crystal; symmetry; functional; spectral reflectance R(λ) at 450 nm [%]; spectral reflectance R(λ) at 550 nm [%]; spectral reflectance R(λ) at 633 nm [%]; spectral reflectance R(λ) at 650 nm [%]
cubic Sn2AgSe4; No. 227; r2SCAN+rVV10; 31; 30; 26; 26
trigonal Hf4GeAs3; No. 164; r2SCAN; 39; 43; 50; 51
orthorhombic Zn6Pd5Rh; No. 65; r2SCAN; 50; 53; 57; 57
monoclinic PdLa4PTe2; No. 10; r2SCAN+rVV10; 30; 34; 26; 25
SrNiIrB2; I-4m2; r2SCAN; 36; 44; 46; 48
tetragonal AuMoTiHf; No. 99; r2SCAN; 53; 56; 51; 51
CaZrNbIr2; I-4m2; r2SCAN; 42; 39; 41; 42
MgHfAu2; P4/mmm; r2SCAN; 45; 55; 64; 65
trigonal Pt8Y3Ca; No. 156; r2SCAN; 53; 52; 55; 56
tetragonal SnTaMg; No. 129; r2SCAN; 45; 48; 48; 47
orthorhombic Ga3Ru4Ge; No. 47; r2SCAN; 48; 38; 28; 26
tetragonal Ni2La2GeSi; No. 99; r2SCAN; 43; 48; 50; 52
tetragonal CuPd5Sc4; No. 123; r2SCAN; 35; 40; 50; 52
CaNi2Ir3; P6/mmm; r2SCAN; 69; 66; 65; 66
monoclinic NbMnS4; No. 12; r2SCAN+rVV10; 34; 39; 40; 40
orthorhombic SnNiGe; No. 62; r2SCAN; 58; 65; 64; 62